DFT results

According to transition-state theory on r²SCAN+rVV10, the reaction Te-O + NH3 → Te-NH2 + H-O of one molecule with one Te-O bond in a-TeO2 (at one 2.12 Å bond picked for a low product, with the attacked Te bonded to 4 O, and the leaving O to 2 Te at an angle of 141° to the bond) (remark: not checked against measurements; a learned potential made the glass; other bonds change too; may be several orders of magnitude too high; the highest of 2 saddles; rough, as the saddle's unstable mode wasn't resolved; no tunnelling or back reaction) has a log10 of the rate constant in s⁻¹ (once the molecule is beside the bond, 25 °C) of 11.9 and a log10 of the rate per bond in s⁻¹ (in equilibrium with the gas at 1 bar, 25 °C) of -18.3.

At the HSE06 on r²SCAN geometries level, a Zn atom (bonded to 4 O; 3.79 Å from the defect) at an O vacancy (charge +2; the missing O was bonded to 1 In, 1 Ga and 2 Zn; nearest metals Ga at 2.0 Å, Zn at 2.1 Å, Zn at 2.5 Å, In at 2.7 Å and Ga at 3.5 Å) in In-Ga-Zn oxide (amorphous, 1:3:2 metal atomic ratio) (remark: such values missed their lab check; a learned potential made the glass; includes a lasting rearrangement of the glass) shows a quadrupole coupling C_Q of ⁶⁷Zn of 20.7 MHz.

At the HSE06 on r²SCAN geometries level, an In atom (neighbours O at 2.03, 2.07, 2.20 and 2.21 Å; H at 1.86 Å; nearest metal Ga at 3.10 Å; 1.86 Å from the defect) at interstitial H (charge -1; as H on metal; nearest metals In at 1.9 Å, In at 2.2 Å, In at 2.7 Å, In at 2.8 Å and Ga at 2.9 Å) in In-Ga-Zn oxide (amorphous, 3:2:1 metal atomic ratio) (remark: such values missed their lab check, which had only other elements; a learned potential made the glass; usually not the lowest form at this charge; the sign means little, as η is near 1) shows a quadrupole coupling C_Q of ¹¹⁵In of 248 MHz and a field-gradient asymmetry η of 0.99.

According to harmonic transition-state theory on optB88-vdW//rev-vdW-DF2, the reaction Ir(EtCp)(chd)* → Ir(EtCp)* + chd* on Ir(211) precovered with 7.7 NH per nm² (1.82 nm² cell, chd: 1,3-cyclohexadiene) (remark: the same calculation in rev-vdW-DF2 missed its lab check on clean surfaces' barriers; an adsorbate's ring lies on the surface, and has nearly left its metal; the barrier may be too high, as the path starts above the reactants' lowest state; may be too fast, as any rise to the separated fragments isn't counted) has a log10 of the forward rate constant in s⁻¹ (200 °C) of 2.3, a log10 of the forward rate constant in s⁻¹ (300 °C) of 4.2 and a log10 of the forward rate constant in s⁻¹ (400 °C) of 5.5.

According to PBEsol at r²SCAN's lattice, a pair made of a substitutional Si impurity at the Ga site and a substitutional N impurity at the O site (SiGa–NO) in beta-gallium(III) oxide (charge 0, at a 4-fold site of O and a 4-fold site of Ga, Cs symmetry, local vibrational mode: the 2nd highest of 4) (remark: its lab check passed, but had no case like this; may lie within the host's longitudinal optical band) has a harmonic wavenumber of 822 cm-1.

At the DFT (r2SCAN) level, an O atom (bonded to 3 Ga; 2.62 Å from the defect) at interstitial H (charge -1; as H on metal; nearest metals Ga at 1.5 Å, Ga at 2.5 Å, Ga at 2.8 Å, Ga at 2.9 Å and Ga at 2.9 Å) in amorphous Ga-Zn oxide (Ga:Zn = 5:1) (remark: not checked against measurements; a learned potential made the glass; usually not the lowest form at this charge; includes a lasting rearrangement of the glass; without the cell's charged background, about 0.2 eV higher per unit of positive charge; with the core hole its sign may differ) shows an initial-state O 1s binding-energy shift (relative to its element's mean in the defect-free film) of -0.12 eV and an initial-state O 1s binding-energy shift (relative to the same atom without the defect) of -0.11 eV.

According to HISS, an O vacancy in the near-interface region of the SiO2/4H-SiC stack with polar interfaces, model 3 (3.8 Å into the amorphous SiO2 from interface 1, the Si face, (0001), of 4H-SiC against SiO2, at a site bonded to 2 Si) (remark: one site in one model; includes a wider rearrangement of the stack; the carrier is trapped on other atoms nearby; its rebonding leaves an atom further out short of a bond; not converged with the cell's size; the same calculation in HSE06 missed its lab check) has an effective correlation energy U (charge +1) of -0.91 eV.

According to DFT (r2SCAN), diffusion of the S(P)-V(P) complex in GaP (gallium(III) phosphide) (path: the lowest for long-range travel, charge -2) (remark: a rival form or path lies close; not checked against measurements) has a migration barrier at a hydrostatic volume change of -1.5% of 2.988 eV, a migration barrier at a hydrostatic volume change of +1.5% of 3.057 eV, a migration barrier at +2% biaxial strain in the (001) plane in the most favourable orientation of 3.069 eV, a migration barrier at -1% strain under uniaxial stress along [110] in the most favourable orientation of 2.955 eV and a migration barrier at +1% strain under uniaxial stress along [110] in the most favourable orientation of 2.958 eV.